Simulation summary

We ran r2SCAN+SOC on Ti4SiC2Sb (P-6m2) and found that its near-Fermi-level density of states (DOS, window half-width ≈ 0.4 eV) is 0.501 states/eV per atom.